compound & system & theory & Δμ$_{z}$ per cell (TS − initial surface, z pointing out of the surface) [e Å] & Hirshfeld charge at the saddle point on the Cl atom taking part in the reaction [e] & Hirshfeld charge at the saddle point on the H atom taking part in the reaction [e] & change in outward dipole moment per cell from the initial surface to the adsorbed products [e Å] \\
\hline
H/Ge(110) at a coverage of one H on every top-layer Ge atom & etch step (*Ge)(*GeH)2GeCl + HCl(g) → (*GeH)2GeCl2 + *GeH (HCl breaking the Ge-Ge back bond), 1.36 nm² cell & r2SCAN+rVV10 & -0.04 & 0.05 & 0.06 & -0.23 \\